We ran RPBE//rev-vdW-DF2 on the reaction Ir(MeCp)(chd)* → Ir(cyclo[CH2CHCHCHCHCH])(MeCp)* + H* on Ir(211) precovered with 1.6 (MeCp) per nm² (1.82 nm² cell, chd: 1,3-cyclohexadiene) (remark: an adsorbate's ring lies on the surface, and has nearly left its metal; the reactant is unbound in this method, so this means little) and found that its activation energy from the adsorbed reactant is 1.15 eV.
When the reaction CH3C(O)CHC(CH2)O* → CH2C(O)CHC(CH2)O* + H* on Rh(100) is calculated with RPBE//rev-vdW-DF2, the activation energy from the adsorbed reactant is 0.38 eV.